Computed values

Compound, Case, Functional, Remark, Result
the gas-phase reaction PEtCl2 → PCl2 + Et, -, a collision-limit estimate on PBE0-D3(BJ), not checked against measurements, upper bound on log10(k∞/s⁻¹) at 200 °C -10.4; upper bound on log10(k∞/s⁻¹) at 300 °C -5.1; upper bound on log10(k∞/s⁻¹) at 400 °C -1.4
TiO₂ (rutile), "(001) film strained 25% of the way to the lattice of SnO2, space group I212121, the ideal rutile cell's axes a ≤ b, single domain at 0 K and fixed strain", r²SCAN+rVV10 with PBEsol's Born charges and ε∞, this method missed its lab check; its symmetry isn't settled; undoped rutile TiO2 comes out much too soft, relative permittivity normal to the film between −1 and +1 MV/cm 357; through-thickness polarization induced by a 1 MV/cm field 31.50 μC/cm²; volumetric energy storage density (ESD) at 1 MV/cm applied across the film thickness 12.74 J/cm³
gas-phase dissociation ZnCl(NEtMe)⁻ → ZnCl⁻ + NEtMe, -, ωB97M-V//ωB97X-D3(BJ), not checked against measurements, fragmentation energy at 0 K 1.22 eV
electron-impact fragmentation of H₂S gas into the cation SH⁺ and the atomic anion H⁻, -, B2GP-PLYP-D3(BJ)//ωB97X-D3(BJ), not checked against measurements, thermochemical onset at 0 K 13.51 eV
AlCpI2 adsorbed on Al/Sc-terminated Al3Sc(111), -, rev-vdW-DF2, this method missed its lab check, "E_ads (negative if bound) -2.46 eV; formation energy ΔE_f with respect to solid aluminum and gaseous CH₄, HI and H₂ 1.43 eV"
SiF₂N(CH₃)₂(ads) → SiFN(CH₃)₂(ads) + F(ads) on Si-terminated tetragonal WSi₂(112), -, rev-vdW-DF2, -, length of the breaking Si-F bond in the transition state 1.95 Å; modulus of the imaginary harmonic frequency of the transition structure on a rigid slab 167 cm^-1; net Bader charge of the adsorbate at the transition state -0.65 e; ΔZPE‡ (forward) -0.05 eV
complex formation equilibrium [Co(H₂O)₆]³⁺ + C₂H₇NO ⇄ [Co(C₂H₇NO)(H₂O)₄]³⁺ + 2 H₂O in aqueous medium, "ligand, in any protonation state: ethanolamine", PBE0-D3(BJ)/SMD//B3LYP-D4 with 12 explicit outer waters, the same calculation in ωB97M-V/SMD missed its lab check; the method's mean absolute error on like measurements is 2.2 log units, log10 of the association constant at 25 °C 12.6
amorphous Al₂O₃ film surface with an areal OH density of 7.2/nm², "bis(cyclopentadienyl)cobalt adsorbed, 1.11 nm² cell", transition-state theory on r²SCAN+rVV10, not checked against measurements; one patch of a glass that a learned potential made; the slab has a lower form, "Arrhenius E_des for intact molecular desorption at 250 °C 0.76 eV; log10 A (s⁻¹), molecular desorption, 250 °C 16.9; 150 °C rate constant for desorption as the intact molecule, as log10(k/s⁻¹) 7.9; 250 °C rate constant for desorption as the intact molecule, as log10(k/s⁻¹) 9.6; 350 °C rate constant for desorption as the intact molecule, as log10(k/s⁻¹) 10.8; 450 °C rate constant for desorption as the intact molecule, as log10(k/s⁻¹) 11.6"
aqueous-phase Si–Br bond cleavage by H2O in a SiH(SiH₃)₂–Br cluster representing silicon after halogen etching, "3 further explicit waters, in pure water, associative path", PBE0-D3(BJ)/SMD//B3LYP-D4, "this method missed its lab check; the change with temperature is unreliable; rough, as its top isn't a saddle", log10(k_Eyring/s⁻¹) per bond at 80 °C in pure water 8.3; log10(k_Eyring/s⁻¹) per bond at 160 °C in pure water 7.8
am-InGaZnO₄ with a surface OH concentration of 6.9 per nm², "O atom (in F4HOW; bonded to H and W, and to Ga of the surface) of the adsorbed product of the step O-WF5* + H2O → O-WF4(OH)* + HF (earlier: WF6 binds at O-H and loses F as HF), coverage 0.86 per nm²", r²SCAN ΔSCF on r²SCAN+rVV10 geometries, "not checked against measurements; one small patch, and a learned potential made the glass; the surface is metastable, as it has a lower form; the product may have lower forms", oxygen 1s core-electron binding energy shift (ΔCEBE) from O bonded to 2 H in gaseous H₂O -2.18 eV; ΔBE_initial(O 1s) vs. O bonded to 2 H in H₂O(g) 0.93 eV; final-state component ΔE_final of the O 1s shift from O bonded to 2 H in H₂O gas -3.11 eV
aqueous [MoO2(C3H3O4)(OH)(H2O)], "distorted octahedral, singlet, ligand bound by 2 carboxyl O, protonated at carboxyl O; ligand, in any protonation state: malonate", B3LYP-D4/C-PCM with no outer waters, -, min. Mo–O bond length (ligand carboxyl O) 2.141 Å; longest bonded Mo–O(carboxy) distance 2.314 Å; d(Mo–O_oxo) 1.697 Å; molybdenum–hydroxide bond length 1.885 Å; Mo–O_w bond distance 2.371 Å
rearranged form of amorphous HfO2 with F, 1.20 nm² cell, r²SCAN+rVV10, one patch of a glass that a learned potential made, "vacuum-referenced VBM of the slab's upper half -7.68 eV; lowest unoccupied state in the upper half of the slab, referenced to the vacuum level -3.21 eV"